Computed values

We ran r2SCAN+D4 on NaLi₂Ga₃S₃Se₃ (#157) (remark: doubtful: it includes the strain energy of another functional's geometry) and found that its formation energy referenced to the P3m1 phases of LiGaSSe and NaGaSSe is 11.20 meV/atom.